crystal; space group; theory; bulk resistivity times mean free path along the axis where the product is largest [×10⁻¹⁶ Ω m²]
Zr4CoAl; P4/mcc; r²SCAN; 23.9
PuPtHg; #63; r²SCAN; 24.5